Calculated properties

hexagonal W2SeTe3 (P-6m2, No. 187), P3m1 ordering, 0% unlike pairs by MACE-MPA-0 (machine-learned potential) (remark: doubtful: it includes the strain energy of another functional's geometry) => E_rel (reference: P3m1 ordering, 7% unlike pairs) 4.808 meV atom⁻¹